DFT results

Compound; Symmetry; experiment; Functional; Result
SrMg2N2; P-3m1; -; TASK; calculated energy band gap 3.2 eV
dibismuth tritelluride; R-3m; thermal conductivity 2 W/(m K) (single crystal, 2.3e+19 carriers per cm³, in the basal plane, 300 K, n-type), thermal conductivity 1.01 W/(m K) (single crystal, along c, lattice part); r2SCAN+rVV10; "lattice contribution to the thermal conductivity along a at room temperature (Boltzmann transport, r2SCAN functional) 2.20 W/(m·K); b-axis lattice thermal conductivity at room temperature from the Boltzmann transport equation with r2SCAN 2.20 W/(m·K); r2SCAN BTE lattice thermal conductivity along c at room temperature 0.75 W/(m·K); phonon MFP at 50% of cumulative κ_L at room temperature from the Boltzmann transport equation with r2SCAN 23.5 nm; average lattice thermal conductivity κ_L at room temperature without isotope scattering (Boltzmann transport equation, r2SCAN) 1.72 W/(m·K); Γ_4ph/Γ_total of heat-carrying phonons at room temperature (r2SCAN, BTE) 8.8 %"